Compound  Symmetry  Case  Method  Remark  Result  expt.
NaAu₂  Fd-3m  -  DFT (r2SCAN)  -  electronic density of states near the Fermi level (within about 0.4 eV) 0.252 states/eV per atom  -
FeCo₃PtNi₃  Pmm2  -  MACE-MPA-0 (machine-learned potential)  -  K0 197 GPa  -
NiFe  R-3m  (10-10) facet, film thickness 4.3 Å  SevenNet-0 (machine-learned potential)  -  surface energy 2.13 J m-2  -
LuZr  Cm  (010) surface, 6.6 Å film  DFT (PBEsol)  -  calculated energy band gap 0.00 eV  -
B2 RuAl  Pm-3m  -  WC  -  electronic density of states near the Fermi level (within about 0.4 eV) 0.734 states/eV per atom  -
niobium pentoxide  Pmmn  (010) facet, film thickness 6.4 Å  DFT (PBE)  doubtful: it includes the strain energy of another functional's geometry  surface energy 0.49 J m-2  -
hafnium oxide  P4₂/nmc  (100) facet, film thickness 10.8 Å  DFT (PBE)  -  VBM depth below vacuum 5.76 eV  -
Cd₆S₃Se₂Te  Cm  neutral cadmium-site vacancy (site 5 of 6), periodic cell with 36 atoms  DFT (LDA)  -  average outward breathing displacement of the defect's nearest neighbours -0.099 angstrom; largest atomic shift in the host crystal 0.241 angstrom  -
Tl4BrCl3  Pm-3m  -  DFT (PBE)  doubtful: it includes the strain energy of another functional's geometry  enthalpy of mixing ΔH_mix from the Fm-3m end members TlBr and TlCl 5.169 meV/atom  -
TiNiSi2  Pmn21  (100) surface, 7.6 Å film  WC  -  work function 4.35 eV  -
CoNiTi₂O₆  R3  -  DFT (PBEsol)  -  largest atomic spin magnetic moment 2.464 Bohr magnetons  -
Bi₂Sb₂S₃Te₃  Cm  -  DFT (PBEsol)  -  formation energy -0.21 eV per atom  -
indium niobate  P2/c  neutral antisite indium on the niobium sublattice, periodic cell with 24 atoms  DFT (r2SCAN)  -  calculated width of the largest electronic gap close to EF 3.248 eV; calculated electronic gap between occupied and empty levels 0.260 eV  -
NaBiS2  R-3m  (11-20) surface, 4.0 Å film  PET-OMat-S (machine-learned potential)  -  surface energy 0.24 J m-2  -
Au₂In₃Sn  R3m  (11-20) facet, film thickness 4.6 Å  DFT (PBEsol)  -  surface energy 0.68 J m-2  -
Cd₂PI  R3m  (11-20) facet, film thickness 4.3 Å  DFT (PBEsol)  -  VBM depth below vacuum 5.70 eV  -
TaMo₃S₈  Pmm2  -  rSCAN  -  electronic density of states near the Fermi level (within about 0.4 eV) 0.216 states/eV per atom  -
Sr₂ZrTiO₆  I4/m  (100) facet, film thickness 11.2 Å  DFT (PBEsol)  -  electron affinity χ 3.15 eV  -
beta-indium monoselenide  -  freestanding sheet, 2-layer  PET-MAD-S 1.6+D3(BJ) (machine-learned potential)  -  cleavage energy 0.31 J m-2  -
Co₂AsI  P-6m2  (11-20) facet, film thickness 5.4 Å  DFT (PBEsol)  -  surface energy 0.64 J m-2  -
frankdicksonite (barium fluoride)  -  lanthanum substituting for barium, 1/8 substitution  AM05  doubtful: it includes the strain energy of another functional's geometry  ΔE_sub 2.11 eV  -
AlB2-type titanium diboride  P6/mmm  -  DFT (r2SCAN)  -  unit-cell parameter a 3.025 angstrom; cell parameter along the c axis 3.223 angstrom  a = 3.026, c = 3.213 Å (AlB2 type (C32), X-ray diffraction)
AlB₅N₆  Cm  neutral boron-site vacancy (site 5 of 5), 36-atom supercell, referenced to the pure elements  rVV10  -  ΔEf 8.91 eV  -
BaPtSi  P213  (001) surface, 9.9 Å film  DFT (PBEsol)  -  work function 3.07 eV  -
WMo₂Si₆  Immm  (010) facet, film thickness 7.8 Å  MACE-MPA-0 (machine-learned potential)  -  surface energy 2.34 J m-2  -
Sc3InN4  C2/m  Al substituting for In, 1 in 4  DFT (r2SCAN)  -  unit-cell parameter a 20.93 angstrom; lattice parameter b 3.196 angstrom; cell parameter along the c axis 5.537 angstrom; mean dopant-site bond length (CN = 6) 2.165 angstrom; change in average atomic volume -2.245 %  -
Hf₂PtNiSn₂  R3m  -  PET-OMat-S (machine-learned potential)  -  K0 131 GPa  -
thallium arsenic selenide  R3m  (11-20) facet, film thickness 14.6 Å  HSE06@PBE  -  calculated energy band gap 1.34 eV  bulk Tl3AsSe3 (R3m): band gap = 1.3 eV
SnGeSSe  R3m  neutral antisite selenium on the sulfur sublattice, 28-atom supercell, referenced to the pure elements  DFT (PBE)  doubtful: it includes the strain energy of another functional's geometry  ΔEf 0.01 eV  -
Ni8GeSi3  Pm  neutral Si vacancy (site 3 of 3), 24-atom cell, from the pure elements  SevenNet-0 (machine-learned potential)  -  ΔEf 2.26 eV  -
CoAl₇  P-6m2  -  DFT (PBEsol)  -  electronic density of states near the Fermi level (within about 0.4 eV) 0.486 states/eV per atom; DOS spin polarization near EF -7.64 %; largest atomic spin magnetic moment 0.480 Bohr magnetons  -
Ti₂CN  P4/mmm  -  DFT (PBE)  -  formation energy -1.32 eV per atom  -